DFT results

- Cu3Mg8SbO12 (space group #162): HSEsol net magnetic moment μ 0.00 Bohr magnetons per atom
- Y2HfO4F2 (space group #164): r2SCAN+rVV10 net magnetic moment μ 0.00 Bohr magnetons per atom
- La2AsP (space group #166): r2SCAN+rVV10 net magnetic moment μ 0.00 Bohr magnetons per atom
- Ac3Fe2Sb6 (space group #13): r2SCAN net magnetic moment μ 0.00 Bohr magnetons per atom
- Pb2WO5 (space group #12): r2SCAN net magnetic moment μ 0.00 Bohr magnetons per atom
- Hf2ZrTi2Os5Ir5Al5 (space group #119): r2SCAN net magnetic moment μ 0.00 Bohr magnetons per atom
- MgAl3 (space group #194): r2SCAN net magnetic moment μ 0.00 Bohr magnetons per atom
- Ti3Al2Si4 (space group Amm2): r2SCAN net magnetic moment μ 0.00 Bohr magnetons per atom
- AlB3C3N2 (space group #39): r2SCAN net magnetic moment μ 0.00 Bohr magnetons per atom
- RbInTeSe (space group #160): r2SCAN+rVV10 net magnetic moment μ 0.00 Bohr magnetons per atom
- Ge5Si67As6 (space group #8): HSE06 net magnetic moment μ 0.00 Bohr magnetons per atom
- Mg7Cd8SnSi16P32 (space group #81): r2SCANh net magnetic moment μ 0.00 Bohr magnetons per atom
- Cu2Se (space group P4212): r2SCAN net magnetic moment μ 0.00 Bohr magnetons per atom
- CsSc9Te12 (space group #162): r2SCAN+rVV10 (remark: the magnetic order is undecided) net magnetic moment μ 0.03 Bohr magnetons per atom
- Hf5Mo3O19 (space group #2): r2SCAN net magnetic moment μ 0.00 Bohr magnetons per atom
- Ba32Ga12O (space group #1): r2SCAN+rVV10 net magnetic moment μ 0.05 Bohr magnetons per atom
- BaCuSF (space group P4/nmm): HSE06 net magnetic moment μ 0.00 Bohr magnetons per atom
- Sr2Ir3Ge3 (space group #193): r2SCAN+rVV10 net magnetic moment μ 0.00 Bohr magnetons per atom
- ScB2C (space group #135): r2SCAN net magnetic moment μ 0.00 Bohr magnetons per atom
- Zr7C6O2 (space group #164): r2SCAN net magnetic moment μ 0.00 Bohr magnetons per atom
- La4Ti26N39 (space group #12): r2SCAN net magnetic moment μ 0.00 Bohr magnetons per atom
- Mo3Te3S (space group #148): rev-vdW-DF2 net magnetic moment μ 0.00 Bohr magnetons per atom
- Sr4Cu2MgTe2Se2F4 (space group P-4m2): HSE06 net magnetic moment μ 0.00 Bohr magnetons per atom
- VC (space group #123): r2SCAN net magnetic moment μ 0.00 Bohr magnetons per atom
- Bi2O3 (space group #146): r2SCAN net magnetic moment μ 0.00 Bohr magnetons per atom
- LaIrO3 (space group #62): r2SCAN+rVV10 net magnetic moment μ 0.00 Bohr magnetons per atom
- Mg7Ta6O15 (space group Pm-3n): r2SCAN net magnetic moment μ 0.00 Bohr magnetons per atom
- Pt10As3Te17 (space group Cm): r2SCAN net magnetic moment μ 0.00 Bohr magnetons per atom
- LuAlO3 (space group P21/m): r2SCAN net magnetic moment μ 0.00 Bohr magnetons per atom
- Ru3Nb4O14 (space group #136): SCAN (remark: the magnetic order is undecided) net magnetic moment μ 0.10 Bohr magnetons per atom
- full-Heusler Li2CaSn: r2SCAN net magnetic moment μ 0.00 Bohr magnetons per atom
- Rb13K4CuC18O18N18 (space group #1): r2SCAN net magnetic moment μ 0.00 Bohr magnetons per atom